{"formula": "Mn₂Pd₆Ag (100)", "sg": "No. 12", "case": "8.2 Å film", "xc": "HSE03", "remark": "not the ground state; doubtful: it includes the strain energy of another functional's geometry", "surface energy per unit area [J m⁻²]": 1.6}
{"formula": "K₂CuVS₄ (100)", "sg": "No. 70", "case": "5.3 Å film", "xc": "r²SCAN", "total magnetic moment per atom [Bohr magnetons per atom]": 0.1}
{"formula": "InAsS₃", "case": "sheet", "xc": "GGA-PBEsol", "electron affinity χ [eV]": 4.7}
{"formula": "TaVO₅", "sg": "No. 26", "case": "neutral O vacancy defect (site 2 of 5), 28-atom cell", "xc": "r2SCANh", "theoretical maximum bandgap in the neighbourhood of the Fermi energy [eV]": 1.123, "theoretical HOMO-LUMO gap [eV]": 0.000, "net magnetic moment of the simulation cell (spin only) [μB]": 2, "largest atomic spin magnetic moment [μB]": 0.325}
{"formula": "Ruddlesden-Popper Ba₂SnO₄", "case": "Y-for-Ba substitution, 1 in 10", "xc": "HSE06", "remark": "doubtful: it includes the strain energy of another functional's geometry", "substitution energy [eV]": 0.7}
{"formula": "MgSc3Zn", "sg": "Cmcm", "case": "(001) surface, 9.4 Å film", "xc": "r²SCAN", "workfunction [eV]": 3.6}
{"formula": "La2SnO", "sg": "P4/nmm", "xc": "r2SCAN+D3(BJ)", "mean density of states in a window of roughly ±0.2 eV centred on E_F [states/eV per atom]": 0.229}
{"formula": "Zr6RhAl2", "sg": "P-62m", "case": "Si substituting for Al, 1 in 6", "xc": "HSE06", "substitution energy [eV]": -1.0}
{"formula": "La₂PdGa (110)", "sg": "No. 123", "case": "12.9 Å film", "xc": "r²SCAN", "workfunction [eV]": 2.7}
{"formula": "Sc₅PtIn₄ (101)", "sg": "No. 123", "case": "9.6 Å film", "xc": "HSE06", "theoretical electronic band gap [eV]": 0.0}
{"formula": "CaPtZnAl2", "sg": "I4mm", "case": "(100) surface, 8.2 Å film", "xc": "HSE06", "remark": "doubtful: it includes the strain energy of another functional's geometry", "surface energy per unit area [J m⁻²]": 1.2}
{"formula": "Ge₂Si₅C (010)", "sg": "No. 8", "case": "5.5 Å film", "xc": "r²SCAN", "⟨d_NN⟩ [Å]": 2.111, "film thickness measured between the outermost atomic centers [Å]": 4.399}
{"formula": "Y₂Pd₃AgAl₄", "sg": "No. 115", "case": "neutral Al vacancy defect (site 2 of 3), 30-atom cell", "xc": "AM05", "mean density of states in a window of roughly ±0.4 eV centred on E_F [states/eV per atom]": 0.607}
{"formula": "BaSb₂P", "sg": "No. 12", "case": "K-for-Ba substitution, 1 in 8", "xc": "HSE06", "remark": "doubtful: it includes the strain energy of another functional's geometry", "substitution energy [eV]": 2.0}
{"formula": "La₅SnGe₂", "sg": "No. 69", "case": "neutral Sn vacancy defect, 32-atom cell, from the pure elements", "xc": "r2SCAN+SOC", "defect formation enthalpy ΔH_f [eV]": 3.5}
{"formula": "LaSc3Al4O12", "sg": "Im-3m", "xc": "GGA-PBEsol", "formation energy [eV atom⁻¹]": -3.1}
{"formula": "ZnSiO3", "sg": "Ibam", "case": "Sn substituting for Si, 25% Sn", "xc": "GGA-PBEsol", "lattice parameter a [Å]": 9.489, "b [Å]": 11.13, "cell length c [Å]": 5.497, "doped-site bond distance d_avg, averaged over the 4 nearest neighbours [Å]": 1.939, "relative change in volume per atom [%]": 3.662}
{"formula": "Mn₂NiO₈", "case": "Ru-for-Mn substitution in a sheet, 1 in 6", "xc": "GAM", "remark": "doubtful", "workfunction [eV]": 7.4}
{"formula": "Ca₃LaNi₈", "sg": "No. 160", "xc": "TM", "mean density of states in a window of roughly ±0.4 eV centred on E_F [states/eV per atom]": 0.803}
{"formula": "Sc₄Rh₈Zn₂InGe", "sg": "No. 12", "xc": "HSE06", "mean density of states in a window of roughly ±0.4 eV centred on E_F [states/eV per atom]": 0.183, "energy relative to the composition-weighted average of Sc₂Rh₄ZnIn and Sc₂Rh₄ZnGe in their R-3m forms [meV atom⁻¹]": -4.224}
{"formula": "Pd8ZnIn2", "sg": "C2/m", "case": "(110) surface, 11.7 Å film", "xc": "HSE06", "workfunction [eV]": 4.4}
{"formula": "La₂Si₂O₇ (110)", "sg": "No. 12", "case": "5.7 Å film", "xc": "r2SCAN+D4", "theoretical electronic band gap [eV]": 4.2}
{"formula": "In₇GaSe₆S₂", "sg": "No. 6", "case": "P-for-S substitution (site 2 of 2), 1 in 4", "xc": "LDA", "remark": "doubtful: it includes the strain energy of another functional's geometry", "substitution energy [eV]": 2.0}
{"formula": "SrPdP", "sg": "No. 109", "case": "Cl-for-P substitution, 1 in 10", "xc": "GGA-PBEsol", "mean density of states in a window of roughly ±0.4 eV centred on E_F [states/eV per atom]": 0.411}
{"formula": "La₂Pd₃Ge₅", "sg": "No. 15", "case": "neutral antisite Ge on the Pd sublattice (5-fold site), 40-atom cell", "xc": "GGA-PBEsol", "mean density of states in a window of roughly ±0.4 eV centred on E_F [states/eV per atom]": 0.340}
{"formula": "Cu₃Sn (10-10)", "sg": "No. 194", "case": "14.3 Å film", "xc": "MACE-MPA-0 (machine-learned potential)", "surface energy per unit area [J m⁻²]": 0.7}
{"formula": "TiNbAl₂", "sg": "No. 123", "xc": "HSE06", "mean density of states in a window of roughly ±0.4 eV centred on E_F [states/eV per atom]": 0.438}
{"formula": "Mo₄SSeTe₆", "sg": "No. 1", "case": "Sc-for-Mo substitution (site 2 of 4), 1 in 16", "xc": "r²SCAN", "net magnetic moment of the simulation cell (spin only) [μB]": 1, "largest atomic spin magnetic moment [μB]": 0.328}
{"formula": "Ti₄Ag₃", "sg": "No. 139", "xc": "EAM (force field)", "bulk modulus [GPa]": 96}
{"formula": "Ta₃B₄", "sg": "No. 71", "case": "Sn-for-Ta substitution (7-fold site), 1 in 15", "xc": "vdW-DF3-opt1", "mean density of states in a window of roughly ±0.4 eV centred on E_F [states/eV per atom]": 0.274}
{"formula": "Ti₃Ta₂C₄ (001)", "sg": "No. 12", "case": "19.6 Å film", "xc": "HSE06", "remark": "doubtful: it includes the strain energy of another functional's geometry", "surface energy per unit area [J m⁻²]": 2.8}
{"formula": "Ti4RuPd", "sg": "P4/mmm", "case": "(110) surface, 4.3 Å film", "xc": "GGA-PBEsol", "mean density of states in a window of roughly ±0.2 eV centred on E_F [states/eV per atom]": 1.298}